Simulation summary

1. Mo((CH3)3CN)2Cl2* → Mo(CH3C(CH2)(CH3)N)((CH3)3CN)Cl2* + H* over Mo(110) at 6.8 preadsorbed Cl per nm², surface cell area 1.75 nm²: harmonic transition-state theory on rev-vdW-DF2 (remark: this method missed its lab check on clean surfaces' barriers; a ligand has nearly left the adsorbed molecule; may be too fast, as any rise to the separated fragments isn't counted) log10 of the forward rate constant in s⁻¹ (200 °C) 3.8, log10 of the forward rate constant in s⁻¹ (300 °C) 5.3, log10 of the forward rate constant in s⁻¹ (400 °C) 6.4
2. elementary step MoO2Br2(ads) + SiI3(ads) → MoO2Br(ads) + SiBrI3(ads) on Si-terminated hexagonal MoSi2(10-11): harmonic transition-state theory on r²SCAN+rVV10//rev-vdW-DF2 (remark: the same calculation in rev-vdW-DF2 missed its lab check on barriers; the surface itself rearranges; an adsorbate has partly split; close to its periodic image, so may depend on the cell's size; further bonds break past the saddle) log10 of the forward rate constant in s⁻¹ (200 °C, per site at unit coverages) -2.6, log10 of the forward rate constant in s⁻¹ (300 °C, per site at unit coverages) 0.0, log10 of the forward rate constant in s⁻¹ (400 °C, per site at unit coverages) 1.8
3. decomposition of surface-bound HCOOH to surface-bound CHOH and O on Ir(211) with 1.8 coadsorbed CH2CHCH2 per nm², surface cell area 1.09 nm²: harmonic transition-state theory on rev-vdW-DF2 (remark: this method missed its lab check on clean surfaces' barriers) log10 of the forward rate constant in s⁻¹ (200 °C) 5.0, log10 of the forward rate constant in s⁻¹ (300 °C) 6.3, log10 of the forward rate constant in s⁻¹ (400 °C) 7.2, log10 of the backward rate constant in s⁻¹ (300 °C, per site at unit coverages) 1.6
4. decomposition of surface-bound CH3CH2OH to surface-bound CH3CH2O and H on Ru(0001) with 4.9 coadsorbed C2H5 per nm², surface cell area 1.02 nm²: harmonic transition-state theory on rev-vdW-DF2 (remark: this method missed its lab check on clean surfaces' barriers; the layer has a lower arrangement that the search missed; the layer rearranges into a lower form than its reference; the search may have missed a lower arrangement of the layer) log10 of the forward rate constant in s⁻¹ (200 °C) 9.9, log10 of the forward rate constant in s⁻¹ (300 °C) 10.4, log10 of the forward rate constant in s⁻¹ (400 °C) 10.8, log10 of the backward rate constant in s⁻¹ (300 °C, per site at unit coverages) 5.8
5. Al(CH3)2* → Al(CH3)* + CH3* on Rh(100): harmonic transition-state theory on optB88-vdW//rev-vdW-DF2 (remark: the same calculation in rev-vdW-DF2 missed its lab check on barriers; the saddle is mainly another motion than the bond's breaking) log10 of the forward rate constant in s⁻¹ (200 °C) 11.0, log10 of the forward rate constant in s⁻¹ (300 °C) 11.2, log10 of the forward rate constant in s⁻¹ (400 °C) 11.3, log10 of the backward rate constant in s⁻¹ (300 °C, per site at unit coverages) 4.8
6. *Hf(NH3)I → *Hf(NH3) + *I on the Hf/N-terminated HfN(100) facet: harmonic transition-state theory on rev-vdW-DF2 (remark: this method missed its lab check on barriers) log10 of the forward rate constant in s⁻¹ (200 °C) 7.0, log10 of the forward rate constant in s⁻¹ (300 °C) 8.2, log10 of the forward rate constant in s⁻¹ (400 °C) 9.0
7. reaction Ni(Cp)* → Ni(cyclo[CCHCHCHCH])* + H* on Si-terminated NiSi2(111) precovered with 15.6 Ni per nm², surface cell area 1.15 nm²: harmonic transition-state theory on RPBE//rev-vdW-DF2 log10 of the forward rate constant in s⁻¹ (200 °C) 0.0, log10 of the forward rate constant in s⁻¹ (300 °C) 2.2, log10 of the forward rate constant in s⁻¹ (400 °C) 3.7, log10 of the backward rate constant in s⁻¹ (300 °C, per site at unit coverages) 11.5
8. reaction Co(EtCp)* → Co(cyclo[C(CHCH3)CHCHCHCH])* + H* on Co/Si-terminated CoSi2(110): harmonic transition-state theory on optB88-vdW//rev-vdW-DF2 (remark: the same calculation in rev-vdW-DF2 missed its lab check on barriers) log10 of the forward rate constant in s⁻¹ (200 °C) 4.9, log10 of the forward rate constant in s⁻¹ (300 °C) 6.2, log10 of the forward rate constant in s⁻¹ (400 °C) 7.1
9. the reaction Cu(Me-amd)* → Cu(CH3NC(CH2)NCH3)* + H* on Al/Cu-terminated θ-CuAl2(101), Me-amd: N,N'-dimethylacetamidinate: harmonic transition-state theory on optB88-vdW//rev-vdW-DF2 (remark: the same calculation in rev-vdW-DF2 missed its lab check on barriers) log10 of the forward rate constant in s⁻¹ (200 °C) -1.8, log10 of the forward rate constant in s⁻¹ (300 °C) 0.5, log10 of the forward rate constant in s⁻¹ (400 °C) 2.1, log10 of the backward rate constant in s⁻¹ (300 °C, per site at unit coverages) 6.5, log10 of the reaction probability per collision from the gas (300 °C) 0.0
10. the reaction Si3H8* → SiH3SiH2* + SiH3* on Si-terminated Mo3Si(110) precovered with 8.9 Si per nm², 1.35 nm² cell: harmonic transition-state theory on RPBE//rev-vdW-DF2 (remark: the reactant is unbound in this method, so this means little) log10 of the forward rate constant in s⁻¹ (200 °C) 2.1, log10 of the forward rate constant in s⁻¹ (300 °C) 3.8, log10 of the forward rate constant in s⁻¹ (400 °C) 4.9
11. the reaction SiF2N(CH3)2* → N(CH3)2* + SiF2* on Si/Ti-terminated Ti5Si3(0001): harmonic transition-state theory on r²SCAN+rVV10//rev-vdW-DF2 (remark: the same calculation in rev-vdW-DF2 missed its lab check on barriers; run without spin, with rev-vdW-DF2's change with spin added; the program warned about an electronic state; the barrier may be too low, as DFT didn't follow the whole path) log10 of the forward rate constant in s⁻¹ (200 °C) -1.7, log10 of the forward rate constant in s⁻¹ (300 °C) 0.9, log10 of the forward rate constant in s⁻¹ (400 °C) 2.7, log10 of the backward rate constant in s⁻¹ (300 °C, per site at unit coverages) 0.8
12. elementary step CNH* → CN* + H* on the Si-precovered (15.3 per nm²) Si-terminated IrSi(011) surface, axes b < a < c, surface cell area 1.57 nm²: harmonic transition-state theory on RPBE//rev-vdW-DF2 (remark: the surface itself rearranges; an adsorbed state may be short-lived; the barrier may be far too high, as the path may not begin at the reactant's lowest pose; the layer is metastable) log10 of the forward rate constant in s⁻¹ (200 °C) 8.1, log10 of the forward rate constant in s⁻¹ (300 °C) 9.2, log10 of the forward rate constant in s⁻¹ (400 °C) 10.0